At the r²SCAN level, orthorhombic Ca$_{2}$PN$_{3}$ (Cmce) shows a bulk modulus of 130 GPa.
At the r2SCAN+rVV10 level, monoclinic In$_{2}$Ge$_{3}$Sb$_{2}$ (Pc) shows a ΔE$_{f}$ of -0.05 eV atom⁻¹.